Computed values

monoclinic HfO2 (No. 14), Sr(Hf)-Zr(Hf) pair, charge -1, spin 1/2, about C1 symmetry, nucleus: Hf with 7 O at 2.04 to 2.21 Å, 3.09 Å from the atom with the most spin by HSE (remark: the isotropic part lacks core polarization) => ¹⁷⁷Hf Fermi contact hyperfine interaction -6.67 MHz, dipolar ¹⁷⁷Hf hyperfine coupling constant T (A∥ = a_iso + 2T) -0.29 MHz